According to ωB97M-V//ωB97X-D3(BJ), the post-reactive complex in the gas-phase abstraction reaction of MoOCl₃ with SiCl₃ to give MoOCl₂ and SiCl₄ (on the triplet surface) (remark: not checked against measurements) has a H − H(separated reactants) at 298 K of -167.2 kJ/mol.

At the DFT (r2SCAN) level, interstitial H paired with Mn substituting for Ru in Ru (P6₃/mmc) (4.48 Å pair in a 96-site cell, 1 host atom common to both first shells, H–Ru coordination number 6) shows an excess relaxation volume of the pair over the two separated defects combined of -0.2 Å^3, a maximum displacement d_max of the host atoms of 0.05 Å, a Bader charge on Mn of 0.68 e, a d_min(Mn-Ru) of 2.61 Å, an off-centre shift of manganese relative to its lattice site of 0.01 Å and a Bader charge on H of -0.20 e.